Within r²SCAN, a tin substitutional on hafnium complexed with a missing oxygen atom (Sn(Hf)–v(O)) in monoclinic hafnium dioxide (No. 14) (O site type: 3 × Hf at mean 2.08 Å, spin polarization 1 μB at q = +1 and 0 μB at q = 0) (remark: one charge is never the lowest (negative U); such values missed their lab check) is found to have a relaxation energy in charge state +1, from the equilibrium geometry of charge state 0 of 1.29 eV, a Huang–Rhys factor in charge state +1, starting from the geometry of charge state 0 of 52, an energy of the effective phonon mode at charge +1, 1D configuration coordinate for the +1/0 transition of 21 meV, a relaxation energy in charge state 0, from the equilibrium geometry of charge state +1 of 1.27 eV, a Huang–Rhys factor in charge state 0, starting from the geometry of charge state +1 of 53 and an energy of the effective phonon mode at charge 0, 1D configuration coordinate for the +1/0 transition of 20 meV.
Within DD-r2SCAN, Cd on Al's site in alpha-Al2O3 (R-3c) (net spin 2 μB at charge +1 and 1 μB at charge 0) (remark: such values missed their lab check) is found to have a relaxation energy in charge state +1, from the equilibrium geometry of charge state 0 of 0.92 eV, a Huang–Rhys factor in charge state +1, starting from the geometry of charge state 0 of 21, an energy of the effective phonon mode at charge +1, 1D configuration coordinate for the +1/0 transition of 30 meV, a relaxation energy in charge state 0, from the equilibrium geometry of charge state +1 of 1.11 eV, a Huang–Rhys factor in charge state 0, starting from the geometry of charge state +1 of 24 and an energy of the effective phonon mode at charge 0, 1D configuration coordinate for the +1/0 transition of 35 meV.
Within DD-r2SCAN, interstitial H next to interstitial O in α-quartz SiO2 (P3221) (net spin 1 μB at charge 0 and 0 μB at charge -1, in a metastable form at charge -1) (remark: such values missed their lab check) is found to have a relaxation energy in charge state 0, from the equilibrium geometry of charge state -1 of 2.14 eV, a Huang–Rhys factor in charge state 0, starting from the geometry of charge state -1 of 67, an energy of the effective phonon mode at charge 0, 1D configuration coordinate for the 0/-1 transition of 28 meV, a relaxation energy in charge state -1, from the equilibrium geometry of charge state 0 of 2.96 eV, a Huang–Rhys factor in charge state -1, starting from the geometry of charge state 0 of 52 and an energy of the effective phonon mode at charge -1, 1D configuration coordinate for the 0/-1 transition of 54 meV.
Substitutional antimony complexed with the nitrogen interstitial (Sb(Si)–N(i)) in diamond cubic elemental silicon (No. 227) (net magnetization 0 μB (q = +2), 1 μB (q = +1)) was studied in r²SCAN (remark: one charge would lose its carrier to a band; such values missed their lab check), where its relaxation energy in charge state +2, from the equilibrium geometry of charge state +1 equals 0.12 eV, its Huang–Rhys factor in charge state +2, starting from the geometry of charge state +1 equals 6.6, its energy of the effective phonon mode at charge +2, 1D configuration coordinate for the +2/+1 transition equals 19 meV, its relaxation energy in charge state +1, from the equilibrium geometry of charge state +2 equals 0.11 eV, its Huang–Rhys factor in charge state +1, starting from the geometry of charge state +2 equals 4.6 and its energy of the effective phonon mode at charge +1, 1D configuration coordinate for the +2/+1 transition equals 24 meV.
Within DD-r2SCAN, a rhenium substitutional on silicon (Re(Si)) in β-trisilicon tetranitride (net magnetization 1 μB (q = -4), 2 μB (q = -5), metastable geometry for q = -5) (remark: one charge is never the lowest (negative U); an unsure charge correction; such values missed their lab check) is found to have a relaxation energy in charge state -4, from the equilibrium geometry of charge state -5 of 0.91 eV, a Huang–Rhys factor in charge state -4, starting from the geometry of charge state -5 of 33, an energy of the effective phonon mode at charge -4, 1D configuration coordinate for the -4/-5 transition of 22 meV, a relaxation energy in charge state -5, from the equilibrium geometry of charge state -4 of 1.29 eV, a Huang–Rhys factor in charge state -5, starting from the geometry of charge state -4 of 38 and an energy of the effective phonon mode at charge -5, 1D configuration coordinate for the -4/-5 transition of 30 meV.
Ga on Zn's site next to a vacancy of O in InGaZnO4 (P2/m) (with its cations ordered, on the O site with 3 In + 1 Zn neighbours at a mean 2.12 Å, net spin 1 μB at charge +2 and 0 μB at charge +1, in a metastable form at charge +1) was studied in r²SCAN (remark: one charge is never the lowest (negative U); the pair isn't bound at some charges; such values missed their lab check), where its relaxation energy in charge state +2, from the equilibrium geometry of charge state +1 equals 1.35 eV.
Within r²SCAN, Ni on Al's site in wurtzite AlN (P63mc) (net spin 3 μB at charge 0 and 2 μB at charge -1) (remark: such values missed their lab check) is found to have a relaxation energy in charge state 0, from the equilibrium geometry of charge state -1 of 0.58 eV, a Huang–Rhys factor in charge state 0, starting from the geometry of charge state -1 of 7.4, an energy of the effective phonon mode at charge 0, 1D configuration coordinate for the 0/-1 transition of 68 meV, a relaxation energy in charge state -1, from the equilibrium geometry of charge state 0 of 0.61 eV, a Huang–Rhys factor in charge state -1, starting from the geometry of charge state 0 of 7.7 and an energy of the effective phonon mode at charge -1, 1D configuration coordinate for the 0/-1 transition of 68 meV.
Within HISS, Si on Ga's site next to a vacancy of As in zinc-blende GaAs (F-43m) (net spin 0 μB at charge 0 and 1 μB at charge -1) (remark: the same atoms are lower as another defect; such values missed their lab check) is found to have a relaxation energy in charge state 0, from the equilibrium geometry of charge state -1 of 0.41 eV, a Huang–Rhys factor in charge state 0, starting from the geometry of charge state -1 of 32, an energy of the effective phonon mode at charge 0, 1D configuration coordinate for the 0/-1 transition of 12 meV, a relaxation energy in charge state -1, from the equilibrium geometry of charge state 0 of 0.51 eV, a Huang–Rhys factor in charge state -1, starting from the geometry of charge state 0 of 38 and an energy of the effective phonon mode at charge -1, 1D configuration coordinate for the 0/-1 transition of 13 meV.
Fe on Ga's site in β-Ga2O3 (C2/m) (on the Ga site with 6 O neighbours at a mean 2.00 Å, net spin 5 μB at charge 0 and 4 μB at charge -1) was studied in HISS (remark: this level is far from its measurements; such values missed their lab check), where its relaxation energy in charge state 0, from the equilibrium geometry of charge state -1 equals 1.07 eV, its Huang–Rhys factor in charge state 0, starting from the geometry of charge state -1 equals 17, its energy of the effective phonon mode at charge 0, 1D configuration coordinate for the 0/-1 transition equals 57 meV, its relaxation energy in charge state -1, from the equilibrium geometry of charge state 0 equals 1.03 eV, its Huang–Rhys factor in charge state -1, starting from the geometry of charge state 0 equals 18 and its energy of the effective phonon mode at charge -1, 1D configuration coordinate for the 0/-1 transition equals 52 meV.
Li on Ga's site next to a vacancy of N in wurtzite GaN (P63mc) (net spin 0 μB at charge +1 and 1 μB at charge 0) was studied in HISS (remark: one charge is never the lowest (negative U); such values missed their lab check), where its relaxation energy in charge state +1, from the equilibrium geometry of charge state 0 equals 1.04 eV, its Huang–Rhys factor in charge state +1, starting from the geometry of charge state 0 equals 43, its energy of the effective phonon mode at charge +1, 1D configuration coordinate for the +1/0 transition equals 22 meV, its relaxation energy in charge state 0, from the equilibrium geometry of charge state +1 equals 1.10 eV, its Huang–Rhys factor in charge state 0, starting from the geometry of charge state +1 equals 42 and its energy of the effective phonon mode at charge 0, 1D configuration coordinate for the +1/0 transition equals 24 meV.
The titanium interstitial (Ti(i)) in 4H-carborundum (net magnetization 3 μB (q = +1), 2 μB (q = 0)) was studied in HSE06 (remark: the spin is unsure; such values missed their lab check), where its relaxation energy in charge state +1, from the equilibrium geometry of charge state 0 equals 0.28 eV, its Huang–Rhys factor in charge state +1, starting from the geometry of charge state 0 equals 4.4, its energy of the effective phonon mode at charge +1, 1D configuration coordinate for the +1/0 transition equals 54 meV, its relaxation energy in charge state 0, from the equilibrium geometry of charge state +1 equals 0.25 eV, its Huang–Rhys factor in charge state 0, starting from the geometry of charge state +1 equals 3.9 and its energy of the effective phonon mode at charge 0, 1D configuration coordinate for the +1/0 transition equals 51 meV.
Re on Zr's site in monoclinic ZrO2 (P21/c) (net spin 2 μB at charge +1 and 3 μB at charge 0) was studied in HSE06 (remark: a lower electronic state was found; such values missed their lab check), where its relaxation energy in charge state +1, from the equilibrium geometry of charge state 0 equals 1.39 eV, its Huang–Rhys factor in charge state +1, starting from the geometry of charge state 0 equals 36, its energy of the effective phonon mode at charge +1, 1D configuration coordinate for the +1/0 transition equals 34 meV, its relaxation energy in charge state 0, from the equilibrium geometry of charge state +1 equals 1.66 eV, its Huang–Rhys factor in charge state 0, starting from the geometry of charge state +1 equals 60 and its energy of the effective phonon mode at charge 0, 1D configuration coordinate for the +1/0 transition equals 25 meV.